First-principles data

formula, space group, case, functional, electron affinity χ [eV]
In2AlP2Sb, Imm2, "(010)-oriented surface, 10.7 Å film", HSE06, 3.95